Computed values

Q: What does HSE06 hybrid DFT give for the point defect W_C in C (space group Fd-3m, #227) (total magnetic moment 0 μB for q = +2 and 1 μB for q = +1) (remark: such barriers missed their lab check, and real ones can be far lower)?
A: The classical h⁺ capture barrier (CCD curve crossing, q_initial = +1) is 0.35 eV and the activation barrier for capture of a hole at charge +1, Marcus model is 0.06 eV.

Task: estimate the r2SCAN on r2SCAN+rVV10 geometries result for a Cl atom (bonded to 4 Cu of the surface) of the adsorbed product of the step SiH2Cl2 → SiH2Cl* + Cl* on bare Cu(100) (coverage 0.99 per nm²) (remark: the product may have lower forms).
Answer: Bader atomic charge q(Cl) in the electronic ground state -0.56 e, final-state partial charge on Cl from Bader analysis, including the charge of the core hole -0.05 e and adsorbate Bader electron gain in the core-hole state (overstates charge transfer) 0.54